Calculated properties

GdHg (space group Pm-3m), (110) surface, 7.8 Å film by HSE06 => density of electronic states g(E) within roughly 0.2 eV on either side of the Fermi level 0.639 states/eV per atom, DOS spin polarization near E_F 13.10 %, largest local spin magnetic moment μ_spin 7.434 μB
Mg2Sc2Zr, (001) film, about 11 Å thick (on the ordered crystal's own axes), with Li for the outermost Mg by HSE06 => density of electronic states g(E) within roughly 0.2 eV on either side of the Fermi level 0.784 states/eV per atom
tetragonal CaPb (space group P4/mmm), (101) surface, d_slab = 11.2 Å by HSE06 (remark: doubtful) => density of electronic states g(E) within roughly 0.2 eV on either side of the Fermi level 0.433 states/eV per atom
Au₆AgIn₂, (100) film, ~9 Å thick, outermost In replaced by Cu by HSE06 => density of electronic states g(E) within roughly 0.2 eV on either side of the Fermi level 0.242 states/eV per atom
Ti6N5 (space group C2/m), (110) surface, 8.5 Å film by PBEsol => density of electronic states g(E) within roughly 0.2 eV on either side of the Fermi level 0.542 states/eV per atom
rhombohedral MgAg₄Al₂ (space group R3̄m), (0001) surface, d_slab = 20.8 Å by HSE06 => density of electronic states g(E) within roughly 0.2 eV on either side of the Fermi level 0.231 states/eV per atom
tetragonal TiAgZnIn (space group P4mm), (110) surface, d_slab = 8.4 Å by r2SCAN+SOC => density of electronic states g(E) within roughly 0.2 eV on either side of the Fermi level 0.660 states/eV per atom
monoclinic Pt₅Cu (space group C2/m), (110) surface, d_slab = 10.7 Å by HSEsol => density of electronic states g(E) within roughly 0.2 eV on either side of the Fermi level 0.686 states/eV per atom
Nb2WCrC2 (space group P4mm) by HLE17 => density of electronic states g(E) within roughly 0.2 eV on either side of the Fermi level 0.596 states/eV per atom
monoclinic Pd₂AsSe (space group P2₁/c), (001) surface, d_slab = 11.4 Å by PBEsol => density of electronic states g(E) within roughly 0.2 eV on either side of the Fermi level 0.488 states/eV per atom
orthorhombic InPd₄Sb₃ (space group Imm2), (010) surface, d_slab = 11.2 Å by MS-B86bl => density of electronic states g(E) within roughly 0.2 eV on either side of the Fermi level 0.634 states/eV per atom
tetragonal Ti₄VGa₅ (space group P4/mmm) by PBEsol => density of electronic states g(E) within roughly 0.2 eV on either side of the Fermi level 0.669 states/eV per atom
rhombohedral GeSbTe₃ (space group R3m) by r2SCAN-L => density of electronic states g(E) within roughly 0.2 eV on either side of the Fermi level 0.525 states/eV per atom
tetragonal TiRh₅Ga₄ (space group P4/mmm), (110) surface, d_slab = 8.3 Å by HSE06 => density of electronic states g(E) within roughly 0.2 eV on either side of the Fermi level 0.304 states/eV per atom
tetragonal Rh₂CoSn (space group I4/mmm), (100) surface, d_slab = 8.0 Å by LDA => density of electronic states g(E) within roughly 0.2 eV on either side of the Fermi level 1.511 states/eV per atom, DOS spin polarization near E_F -52.64 %, largest local spin magnetic moment μ_spin 1.783 μB
monoclinic WReS₃Se (space group Cm), sheet, 1-layer slab by r2SCAN => density of electronic states g(E) within roughly 0.2 eV on either side of the Fermi level 0.504 states/eV per atom
D019 MoIr₃, (101̄0) surface, d_slab = 14.2 Å by r2SCAN+SOC => density of electronic states g(E) within roughly 0.2 eV on either side of the Fermi level 0.718 states/eV per atom
tetragonal BaRhGe₃ (space group I4mm), (100) surface, d_slab = 11.3 Å by PBEsol => density of electronic states g(E) within roughly 0.2 eV on either side of the Fermi level 0.480 states/eV per atom
orthorhombic ScPtGe (space group Pnma), (001) surface, d_slab = 3.7 Å by PBEsol => density of electronic states g(E) within roughly 0.2 eV on either side of the Fermi level 0.642 states/eV per atom
TaIr, (101) film, slab thickness ca. 11 Å, Miller indices {210} in the underlying cubic lattice, Pd substitution at the outermost Ir positions by HSE06 => density of electronic states g(E) within roughly 0.2 eV on either side of the Fermi level 0.541 states/eV per atom
monoclinic Sn₃AsTe₂ (space group C2/m), (001) surface, d_slab = 19.7 Å by r2SCAN => density of electronic states g(E) within roughly 0.2 eV on either side of the Fermi level 0.389 states/eV per atom
Mg₆La₂Ge₃, (10-10) film, ≈7-Å-thick layer with the outermost Ge substituted by Sn, indices in the ordered crystal's lattice basis by v2-sregTM => density of electronic states g(E) within roughly 0.2 eV on either side of the Fermi level 0.535 states/eV per atom
Mg₃Y₂Au₄, (10-10) film, ≈8-Å-thick layer with the outermost Au substituted by Ag, indices in the ordered crystal's lattice basis by PBEsol (remark: doubtful) => density of electronic states g(E) within roughly 0.2 eV on either side of the Fermi level 0.559 states/eV per atom
tetragonal TmCo₂B₂C (space group I4/mmm) by HSE06 => density of electronic states g(E) within roughly 0.2 eV on either side of the Fermi level 0.231 states/eV per atom, DOS spin polarization near E_F -38.96 %, largest local spin magnetic moment μ_spin 1.914 μB
monoclinic Rh₃Sn₄ (space group C2/m), (100) surface, d_slab = 18.8 Å by PBEsol => density of electronic states g(E) within roughly 0.2 eV on either side of the Fermi level 0.476 states/eV per atom
hexagonal La₃Au₂Ag₃ (space group P6̄2m), (101̄0) surface, d_slab = 12.9 Å by r2SCAN (remark: doubtful) => density of electronic states g(E) within roughly 0.2 eV on either side of the Fermi level 0.868 states/eV per atom
Heusler ErPd₂Sn by HSE06 => density of electronic states g(E) within roughly 0.2 eV on either side of the Fermi level 0.372 states/eV per atom, DOS spin polarization near E_F 0.24 %, largest local spin magnetic moment μ_spin 3.026 μB; vs experimental value: ordered moment = 5.7 μB (L2_1 (Heusler), for Er)
Pd7BiTe2 (space group I4/mmm), (100) surface, 4.3 Å film by r2SCAN => density of electronic states g(E) within roughly 0.2 eV on either side of the Fermi level 0.469 states/eV per atom
tetragonal WMo₂O₆ (space group P4₂/mnm), (001) surface, d_slab = 16.2 Å by HSE06 => density of electronic states g(E) within roughly 0.2 eV on either side of the Fermi level 0.107 states/eV per atom
Sr2CaAu (space group Pnma), (010) surface, 10.3 Å film by HSE12s => density of electronic states g(E) within roughly 0.2 eV on either side of the Fermi level 0.796 states/eV per atom
rhombohedral CoCu₅Al (space group R3m) by PBEsol => density of electronic states g(E) within roughly 0.2 eV on either side of the Fermi level 0.524 states/eV per atom, DOS spin polarization near E_F -37.35 %, largest local spin magnetic moment μ_spin 1.579 μB
Ti2Ta2Nb2C3 (space group C2/m), (001) surface, 21.7 Å film by PBEsol => density of electronic states g(E) within roughly 0.2 eV on either side of the Fermi level 0.602 states/eV per atom